First-principles data

We ran optB88-vdW on P1 Te1 (space group Cmcm, no. 63) and found that its electronic density of states near the Fermi level (within about 0.2 eV) is 0.462 states/eV per atom.
When Pt4 S6 Se4 Ta1 (space group P3m1, no. 156) is calculated with rev-vdW-DF2, the average volume per atom is 19.8 Å^3/atom.